DFT results

r²SCAN+rVV10 gives orthorhombic SrCuBiS3 (space group Cmcm) a theoretical largest Eg near the Fermi energy of 1.843 eV and a theoretical energy of the lowest unoccupied state relative to the highest occupied state of 1.843 eV. HISS gives Hf on the Ti site in cubic Ti3Ni (space group Pm-3n) (1 out of 24) a density of states within about 0.4 eV of the Fermi energy of 0.759 states/eV per atom.